Computed values

With rev-vdW-DF2, we obtain for the reaction Ru(EtCp)(dmpd)* → Ru(dmpd)* + (EtCp)* on Ru(10-15) (dmpd: 2,4-dimethylpentadienyl) (remark: this method puts whole depositions too far uphill) a reaction energy relative to isolated adsorbed species, without coadsorbate interactions of -1.84 eV.
Calculations on the reaction Ti(NH)I3* → TiNI3* + H* on N/Ti-terminated TiN(100) with RPBE//rev-vdW-DF2 (remark: this method puts whole depositions too far uphill) yield a reaction energy relative to isolated adsorbed species, without coadsorbate interactions of 0.93 eV.
With RPBE//rev-vdW-DF2, we obtain for CH3N(a) → CH3(a) + N(a) on the Al-terminated (100) face of RuAl (remark: not checked against measurements) a reaction energy relative to isolated adsorbed species, without coadsorbate interactions of -0.50 eV.
With rev-vdW-DF2, we obtain for the reaction Al(CH3)ClF* → Al(CH3)F* + Cl* on Al/Rh-terminated RhAl(110) (remark: this method puts whole depositions too far uphill) a reaction energy relative to isolated adsorbed species, without coadsorbate interactions of -0.05 eV.